Calculated properties

## quartz (SiO<sub>2</sub>) (space group #154), tin-hydrogen pair (Sn<sub>Si</sub>–H<sub>i</sub>), lowest-energy configuration for each charge state
DD-r2SCAN results
remark: the supercell may bias an open shell's anisotropy; not checked against measurements
rate of change of formation energy with (001) in-plane biaxial tensile strain at charge 0: -147 meV/%
strain derivative of the defect formation energy for uniaxial stress along [100] (tensile strain positive), charge state 0, minimum over defect orientations: -85 meV/%
dE_f/dε for uniaxial stress ∥ [100] (ε > 0 in tension, q = 0, max. over orientations): -30 meV/%